Calculated properties

At the HSE06 level, a neutral Ga vacancy in ScTi2Ga4 [I4/mmm] (28-atom cell) shows a density of states within about 0.4 eV of the Fermi level of 0.562 states/eV per atom.
According to WC, theta-tantalum nitride [P-6m2] has a density of states within about 0.4 eV of the Fermi level of 0.062 states/eV per atom.
At the r2SCAN+rVV10 level, TaSn<sub>2</sub>S<sub>2</sub>Se<sub>4</sub> [P3m1] shows a density of states within about 0.4 eV of the Fermi level of 0.240 states/eV per atom.
According to vdW-DF-C09, Zn incorporated on the Al sublattice (ZnAl) in LaNiAl [P2<sub>1</sub>/c] (1-in-8 replacement) has a density of states within about 0.4 eV of the Fermi level of 0.635 states/eV per atom.